Simulation summary

* gas-phase reaction MoEt4 → MoEt3 + Et: r2SCAN-D4//PBE0-D3(BJ) DH_298 (bond dissociation enthalpy) 233.8 kJ mol⁻¹
* a-InGaZnO (In:Ga:Zn = 2:1:2) with one O atom replaced by F: HISS (remark: a learned potential made the glass; not checked against measurements; the sites that gave a value needn't be typical) standard deviation σ of the site-resolved reaction energies for filling oxygen vacancies of charge 0 from ½F₂ to give defects of charge +1 with the Fermi level at the bottom of the conduction band 0.45 eV
* Pbcn-phase HfO₂ with Ti substituting 18.8% of the cations, no applied stress, one SQS realization with cell contents Hf₂₆Ti₆O₆₄: r2SCAN+rVV10 (remark: not checked against measurements) smallest of the three pseudocubic lattice parameters 4.840 Å, intermediate pseudocubic lattice parameter 5.140 Å, largest of the three pseudocubic cell lengths 5.671 Å
* indium gallium oxide (amorphous, 1 In per 2 Ga), O atom (bonded to 2 In and 2 Ga at 1.92 to 2.40 Å), pristine, quenched model 2: r2SCAN (remark: such values missed their lab check; a learned potential made the glass) ¹⁷O QCC (C_Q) 1.78 MHz, ηQ 0.48
* ZrF(OH)⁺ formation from gas-phase ZrF₂(OH) (e⁻ + ZrF₂(OH) → ZrF(OH)⁺ + F + 2e⁻): ωB97M-V//ωB97X-D3(BJ) (remark: not checked against measurements) thermochemical onset at 0 K 13.55 eV
* reaction Ti(N(CH3)2)3(Cp)* → Ti(CH3NCH2)(N(CH3)2)2(Cp)* + H* on Al-terminated γ-TiAl(110): harmonic transition-state theory on r2SCAN+rVV10//rev-vdW-DF2 (remark: the same calculation in rev-vdW-DF2 missed its lab check on barriers; the slab's lower magnetic state isn't used) 200 °C forward rate constant, log10(k/s⁻¹) 2.5, 300 °C forward rate constant, log10(k/s⁻¹) 4.2, 400 °C forward rate constant, log10(k/s⁻¹) 5.4, log10 of the reverse rate constant in s⁻¹ at 300 °C, per site at unit coverages 2.7, log10 of the reactive uptake coefficient per gas-surface collision at T = 300 °C -6.8
* α-alumina (space group No. 167), sodium dopant on an aluminum site (NaAl), ground-state configuration in each charge state: DD-r2SCAN (remark: not checked against measurements) ε(-1/-2) − Ev 2.54 eV, pressure coefficient of ε(-1/-2) − EV 3 meV/GPa, shift per unit pressure of the (-1/-2) trap depth measured from the conduction band edge, EC − ET 47 meV/GPa
* wurtzite AlN with Zn on 25% of the cation sites and V on 12.5% of the cation sites, stress-free, one quasi-random Al30Zn12V6N48 cell, lowest unconstrained path found for polarization reversal in 48 formula units: r2SCAN (remark: not checked against measurements) switching barrier Eb 65.7 meV per formula unit
* clean Mo(110), reaction Ta(NMe2)5 → TaC8H23N4* + C2H6N* + H* (in which further bonds part too; Ta(NMe2)5 = pentakis(dimethylamido)tantalum), 1.12 nm² supercell, gas pressure 10 Pa: transition-state theory on rev-vdW-DF2//r2SCAN+rVV10 (remark: this method missed its lab check on sticking probabilities; a lower path may exist; other bonds change too; the adsorbed molecule has a nearly broken bond) Arrhenius activation energy of the reaction from the adsorbed state at 250 °C 0.11 eV, log10 of the forward rate constant from the adsorbed state (s⁻¹) at 250 °C 12.3
* C54 TiSi2 (space group Fddd), B on Si's site: PBEsol (remark: not checked against measurements) defect relaxation volume -5.8 Å³, slope of the defect formation energy versus biaxial strain in the (001) plane (tensile positive) 76 meV/%, formation energy change per unit tensile strain under [100] uniaxial stress 28 meV/%
* the third intermediate in the aqueous cleavage of the Si-N bond of Si(NH2)3-NHSiH3 (a cluster model of silicon nitride) by OH⁻ with N(CH3)4⁺, 3 further explicit waters, etchant at 1 mol/L, its parts already together, associative path; at this point: adduct: ωB97M-V/SMD//B3LYP-D4 Si–N(leaving group) Wiberg bond index 0.45, partial charge on the central Si from IAO population analysis 1.70 e, IAO partial charge of the leaving nitrogen atom -0.97 e, WBI(Si–O, new bond) 0.70
* formation of the RuI⁺/O⁻ ion pair in electron collisions with free RuOI molecules: B2GP-PLYP-D3(BJ)//ωB97X-D3(BJ) (remark: not checked against measurements; a ground state's spin is unsure) thermochemical onset at 0 K 11.32 eV
* H₂ on the mixed aluminum/rhodium-terminated RhAl (110) surface: rev-vdW-DF2 ΔE_ZPE upon adsorption 0.09 eV, net charge of the adsorbed species by Bader analysis -0.04 e, ΔΦ_ads at an area of 1.01 nm² per adsorbate -0.22 eV, highest unscaled harmonic adsorbate frequency ω_max 2250 cm-1
* isolated neutral Cr–Lu diatomic system, collision treated classically, repulsive wall only, lowest state found, as a function of relative translational energy: scalar-relativistic CCSD(T) (remark: not checked against measurements; less sure, as one determinant describes the pair poorly) diffusion cross section at 100 eV 3.86 Å², diffusion cross section at 300 eV 2.51 Å², diffusion cross section at 1000 eV 1.46 Å², diffusion cross section at 3000 eV 0.797 Å²
* IGZO (space group No. 10), tungsten dopant on an indium site (WIn), cation-ordered structure, In site coordinated by 6 O, average distance 2.19 Å, total magnetic moment 0 μB for q = +3 and 1 μB for q = +2: HISS configuration coordinate displacement ΔQ for the +3/+2 transition 6.91 amu^½ Å, max. atomic displacement, +3/+2 0.48 Å
* (2,4-dimethylpentadienyl)(ethylcyclopentadienyl)ruthenium adsorbed on amorphous SiO2 with 4.1 F per nm², coverage 0.69 per nm², intact: r2SCAN+rVV10 (remark: one small patch, and a learned potential made the glass; the surface is metastable, as it has a lower form) deformation energy of the substrate 0.04 eV, E_def(adsorbate) 0.03 eV, ΔE_int of the deformed adsorbate and slab -0.80 eV, nonlocal dispersion contribution to the adsorption energy -0.61 eV